formula  symmetry  system  experiment  functional  result
scandium aluminate perovskite  Pnma, no. 62  molybdenum substitutional on aluminum, 1 out of 8  -  HSE06  a 5.258 Å; unit-cell parameter b 7.297 Å; lattice constant c 4.956 Å; average distance from the dopant site to its 6 nearest neighbors 2.051 Å; lattice volume change on a per-atom basis 2.797 %
BaNiSi  P4/nmm, no. 129  -  -  r2SCAN  a 4.039 Å; lattice constant c 9.977 Å; mass density 4.572 g/cm³; nearest-neighbor distance averaged over all atoms 2.638 Å; minimum interatomic distance 2.277 Å
Hf6InN  R-3  As substituting for N, 1 in 4  -  r2SCAN  a 8.530 Å; lattice constant c 7.741 Å; average distance from the dopant site to its 6 nearest neighbors 2.522 Å; lattice volume change on a per-atom basis 3.461 %
wurtzite-stannite Cu2HgGeS4  -  silicon substitutional on germanium, 1 out of 4  -  r2SCAN  a 7.681 Å; unit-cell parameter b 6.520 Å; lattice constant c 6.303 Å; average distance from the dopant site to its 4 nearest neighbors 2.153 Å; lattice volume change on a per-atom basis -0.852 %
V2Si2O7  C2/m, no. 12  -  -  r2SCAN  a 6.277 Å; unit-cell parameter b 8.331 Å; lattice constant c 4.610 Å
MgCd5S2Se4  R3, no. 146  gallium substitutional on cadmium (next to 1 S and 3 Se), 1 out of 10  -  r2SCAN  a 7.379 Å; lattice constant c 20.68 Å; average distance from the dopant site to its 4 nearest neighbors 2.513 Å; lattice volume change on a per-atom basis -0.417 %
pyrite-type lead dioxide  -  -  PbO2 (plattnerite, P42/mnm): density 9.64 g/cm³  r2SCAN  a 5.367 Å; mass density 10.28 g/cm³; nearest-neighbor distance averaged over all atoms 2.191 Å; minimum interatomic distance 2.191 Å
Li5AuO4  C2/m, no. 12  -  -  HSE06  a 4.680 Å; unit-cell parameter b 9.460 Å; lattice constant c 4.673 Å
Nb2CrRuN2  P4mm, no. 99  -  -  r2SCAN  a 3.027 Å; lattice constant c 7.540 Å
TaNb2Si6  C222, no. 21  -  -  r2SCAN  a 4.790 Å; unit-cell parameter b 8.295 Å; lattice constant c 6.569 Å; mass density 6.811 g/cm³; nearest-neighbor distance averaged over all atoms 2.571 Å; minimum interatomic distance 2.554 Å
Mo6IrPt  Pm-3, no. 200  iron substitutional on iridium, 1 out of 4  -  r2SCAN  a 4.976 Å; average distance from the dopant site to its 12 nearest neighbors 2.739 Å; lattice volume change on a per-atom basis -0.439 %
La4BiAs2Se  P2/m  Mn substituting for Bi, 1 in 4  -  r2SCAN  a 7.684 Å; unit-cell parameter b 4.414 Å; lattice constant c 7.718 Å; average distance from the dopant site to its 6 nearest neighbors 3.180 Å; lattice volume change on a per-atom basis -1.071 %